Calculated properties

Calculations on SnGa₃Mn₅Ti in Cm with r²SCAN+rVV10 yield a growth of the moments for 1% more volume of 0.82 %.
With DFT-r2SCAN, we obtain for MAB phase Mn2AlB2 in Cmmm a growth of the moments for 1% more volume of 2.31 %.